Simulation summary

the strontium tin vanadium oxide Sr₄Sn₃VO₁₂ (#69) was studied in r2SCAN+U, where its fully spin-polarised energy range at the top of the valence band equals 1.29 eV and its opposite-spin conduction band edge above the CBM equals 0.76 eV.
Within r2SCAN+U, the cobalt manganese niobium oxide Co₃Mn₃Nb₂O₁₆ (#1) is found to have a fully spin-polarised energy range at the top of the valence band of 0.10 eV and an opposite-spin conduction band edge above the CBM of 0.08 eV.
Within r2SCAN+rVV10, C₁₀H₁₈CuN₆S₂ (#2) is found to have a fully spin-polarised energy range at the top of the valence band of 0.11 eV and an opposite-spin conduction band edge above the CBM of 0.31 eV.
the magnesium manganese bromide MgMn₅Br₁₂ (#12) was studied in r2SCAN+U+rVV10, where its fully spin-polarised energy range at the top of the valence band equals 0.14 eV and its opposite-spin conduction band edge above the CBM equals 0.22 eV.